First-principles data

| crystal | symmetry | case | theory | remark | result |
|---|---|---|---|---|---|
| VCo6Ge | P4/mmm | -1.5% biaxial strain in the (001) plane | DFT (r2SCAN) | doubtful | N(E) within ~0.2 eV of E_F 1.018 states/eV per atom; spin polarization near the Fermi level -46.30 %; largest local magnetic moment (spin contribution) 1.756 μB |
| KAgCl₃ | No. 167 | initially R3̄c | vdW-DF-C09 | - | N(E) within ~0.2 eV of E_F 0.300 states/eV per atom |
| Y₂CrMoCSi₂ | No. 8 | - | HSE12+SOC | - | N(E) within ~0.2 eV of E_F 0.152 states/eV per atom |
| Ti₃TaCo₄ | No. 166 | - | DFT (r2SCAN) | doubtful: the cells may be in different spin or electronic states, so their differences needn't come from the stated change | N(E) within ~0.2 eV of E_F 0.894 states/eV per atom |
| Mg₃Y₄Ag | No. 123 | - | DFT (r2SCAN) | - | N(E) within ~0.2 eV of E_F 0.976 states/eV per atom |
| Zr2IrSi2 | Immm | - | DFT-LDA | doubtful: the average over energy may be far from the value at the Fermi level itself, and can even change the other way | N(E) within ~0.2 eV of E_F 0.563 states/eV per atom |
| Y3RuSn3Ge2 | P-62m | +1.5% uniaxial strain along [1-100], other dimensions held | DFT (PBEsol) | - | N(E) within ~0.2 eV of E_F 0.542 states/eV per atom; strain energy E_s 1.001 meV per atom; uniaxial normal stress (compression negative) 1.082 GPa |
| V₂Au | No. 12 | -0.5% equibiaxial strain in (100) | hybrid DFT (HSE06) | - | N(E) within ~0.2 eV of E_F 0.638 states/eV per atom; strain energy E_s 0.562 meV per atom; average in-plane stress (tensile positive) -1.264 GPa |